## ZrCrAl₆ (P4/mmm, tetragonal)
r2SCAN+SOC results
spin magnetization μ₀M: 0.22 T

## RaFe₂Cl₈ (P1̄, triclinic)
r2SCAN+U+rVV10 results
calculated E_g: 2.7 eV

## KNaCuP (P2₁/m, monoclinic)
HSE06 hybrid DFT results
calculated E_g: 1.5 eV

## MgCu₂Zn₃ (P6₃/mmc, hexagonal)
r2SCAN meta-GGA results
free-carrier plasma frequency: 7.78 eV
square root of the mean-square Fermi velocity: 12.1 ×10⁵ m/s
ρ_0λ product: 10.3 ×10⁻¹⁶ Ω m²
ħω_p,min: 6.77 eV
maximum Drude plasma frequency: 8.23 eV
ρ_0λ along the best axis: 9.45 ×10⁻¹⁶ Ω m²

## trizinc tellurate (R3, rhombohedral)
r2SCAN meta-GGA results
in-plane electron effective mass m*_ab: 0.27 mₑ
conduction-band effective mass along c: 0.26 mₑ

## Ca₂CuRhO₆ (P2₁/c, monoclinic)
HSE06 hybrid DFT results
calculated E_g: 0.0 eV

## tricopper silicide (I4/mmm, tetragonal)
r2SCAN meta-GGA results
ΔH_f: 0.0 eV atom⁻¹
observed: Cu3Si (phase not stated): formation enthalpy = -13.6 kJ/mol

## TiMoSn₄ (I4/mcm, tetragonal)
r2SCAN meta-GGA results
electronic DOS at the Fermi energy: 0.32 per eV per atom